First-principles data

FeCl2(10-14) facet, reaction Fe* + PMe3(g) → Fe(PMe3)* at a top Fe atom (originally bonded to 5 Cl), 1.50 nm² slab cell; r2SCAN+rVV10 (remark: not checked against measurements); reaction energy of the ligand's uptake: -1.35 eV
a Zn vacancy with added 2 H near the interface of amorphous HfO2 on amorphous InGaZn4O7, 2.2 Å into the amorphous InGaZn4O7 from interface 1; r²SCAN (remark: one site in one model; the defect moves or rebonds away from this site; includes a wider rearrangement of the stack; the passivant doesn't stay bonded at the defect; not checked against measurements); binding energy (positive if bound) relative to 2 separate atoms of interstitial H 5.8 Å into the amorphous InGaZn4O7 (Fermi level at the VBM of amorphous InGaZn4O7): 2.05 eV
NiSi2 (fluorite, C1), Σ11 (113)[1-10] symmetric tilt GB, Al on Si site, areal solute density 1/0.72 nm⁻²; RPBE (remark: not checked against measurements); Rice-Wang change in the work of separation per solute atom (negative if embrittling) (solute left where the cleavage finds it): 0.51 eV
amorphous 1:2:1 indium-gallium-zinc oxide, In atom (bonded to 6 O at 2.09 to 2.48 Å), melt-quench model no. 4, without defects; LAK on r2SCAN geometries (remark: such values missed their lab check, which had only other elements; a learned potential made the glass); quadrupole coupling C_Q of ¹¹⁵In: 155 MHz
m-ZrO2, point defect Sn(Zr), minimum-energy configuration at every charge state; r²SCAN (remark: not checked against measurements); lowest principal value of the elastic dipole (positive if it expands the crystal) (charge 0): -3.0 eV; middle principal value of the elastic dipole (positive if it expands the crystal) (charge 0): -0.6 eV; highest principal value of the elastic dipole (positive if it expands the crystal) (charge 0): 1.8 eV
ZB GaAs, point defect Ga(As), charge -1, spin 1/2, about C3v symmetry, nucleus: As with 4 Ga at 2.45 Å, 7.96 Å from the atom with the most spin, mean of 3 alike; r2SCAN on HSE06 geometries; net spin on the atom (in its Voronoi cell): 0.009 electrons
AlCl3 on an a-SiO2 surface with an OH density of 4.1 nm⁻², not dissociated, surface concentration 0.69E14 cm-2; r2SCAN+rVV10 (remark: one small patch, and a learned potential made the glass; the surface is metastable, as it has a lower form); shortest bond from adsorbate Al to surface O: 1.84 Å; shortest hydrogen bond (O-H···Cl, from the surface's H to the acceptor): 2.31 Å; largest change in Al-Cl bond length on adsorption: 0.087 Å
the gas-phase dissociative ionization e⁻ + TaCl(OMe) → TaCl + OCH3⁺ (rearranged) + 2 e⁻; CCSD(T)//ωB97X-D3(BJ) (remark: not checked against measurements; a ground state's spin is unsure); thermochemical threshold energy at 0 K: 12.60 eV
Ru(0001)-(2×2) with 0.25 ML of O in hcp sites, N atom (bonded to 2 C and Sn, and to Ru of the surface; one of 2 alike) of intact adsorbed Sn(NMe2)4, adsorbed at a surface density of 0.99 × 10¹⁴ per cm²; r2SCAN ΔSCF on r2SCAN+rVV10 geometries (remark: its lab check passed, but had no case like this; at best metastable, as a reacted form is lower; a bond of the surface opens); core-level N 1s binding energy (from the Fermi level, calibrated to one measured line): 397.30 eV
gas-phase reaction TiCp2Cl2 → TiCpCl2 + Cp; a collision-limit estimate on r2SCAN-D4//PBE0-D3(BJ) (remark: not checked against measurements); log10 of an upper bound on the high-pressure rate constant in s⁻¹ (200 °C): -4.1; log10 of an upper bound on the high-pressure rate constant in s⁻¹ (300 °C): 0.3; log10 of an upper bound on the high-pressure rate constant in s⁻¹ (400 °C): 3.4
surface dissociation step AlHI* + * → AlI* + H* on Al/Ir-terminated IrAl(110); harmonic transition-state theory on RPBE//rev-vdW-DF2 (remark: a bond is so stretched that an adsorbate may be little more than its pieces); log10 of the forward rate constant in s⁻¹ (200 °C): 12.1; log10 of the forward rate constant in s⁻¹ (300 °C): 12.3; log10 of the forward rate constant in s⁻¹ (400 °C): 12.4
β-Si3N4(0001) (NH2: 6.0 nm⁻², NH: 6.0 nm⁻²), band of the antisymmetric N-H stretch of NH2 bonded to Mo (one mode per cell) at the reacting site after the step N-MoCl4* + NH3 → N-MoCl3(NH2)* + HCl (earlier: MoCl5 binds at N-H and loses Cl as HCl; one surface proton had also moved), 1.5 nm² per periodic cell; rev-vdW-DF2 (remark: not checked against measurements; the product may have lower forms); infrared intensity (per cell, field normal to the surface): 0.0 km/mol